Calculated properties

## 10H-SZn in P6$_3$mc, hexagonal, +3% uniaxial strain along [0001]
PET-MAD-S 1.6 (machine-learned potential) results
energy relative to the unstrained structure: 6.194 meV atom⁻¹
uniaxial normal stress (compression negative): 3.463 GPa

## BGaNP in P$\bar{6}$m2, hexagonal, +2.4% biaxial strain in the (0001) plane, other dimensions held
RPBE+D3 results
energy relative to the unstrained structure: 28.80 meV atom⁻¹
average in-plane stress (tensile positive): 11.89 GPa

## As$_2$Ga$_2$In$_2$PSb in Pmm2, orthorhombic, -0.8% uniaxial strain along [001]
PBEsol+D3(BJ) results
energy relative to the unstrained structure: 0.318 meV atom⁻¹
uniaxial normal stress (compression negative): -0.420 GPa

## NbSe$_4$W in C2/m, monoclinic, +2% biaxial strain in the (100) plane, other dimensions held
PBE+D3(BJ) results
energy relative to the unstrained structure: 10.07 meV atom⁻¹
average in-plane stress (tensile positive): 3.898 GPa

## O$_3$SiZn in C2/m, monoclinic, +3% uniaxial strain along [010], other dimensions held
PET-MAD-S 1.6+D3(BJ) (machine-learned potential) results
energy relative to the unstrained structure: 9.013 meV atom⁻¹
uniaxial normal stress (compression negative): 9.958 GPa

## Ba$_3$O$_9$Ti$_2$Zr in P4mm, tetragonal, +1% uniaxial strain along [001]
rigid-ion Morse (force field) results
remark: doubtful
energy relative to the unstrained structure: 0.864 meV atom⁻¹
uniaxial normal stress (compression negative): 2.024 GPa

## Cr$_3$P in I$\bar{4}$, tetragonal, +1% biaxial strain in the (001) plane
DFT-PBE results
remark: doubtful
energy relative to the unstrained structure: 3.110 meV atom⁻¹
average in-plane stress (tensile positive): 4.118 GPa

## tetragonal O$_3$PbTi, +4.5% uniaxial strain along [110]
DFT-PBEsol results
energy relative to the unstrained structure: 14.32 meV atom⁻¹
uniaxial normal stress (compression negative): 8.557 GPa